With ωB97X-D3(BJ), we obtain for gaseous [(MgF2)2]⁻ (doublet, rearranged, anion of: magnesium difluoride dimer) a d(Mg–Mg) of 2.537 Å and a Mg-F distance (min.) of 1.806 Å.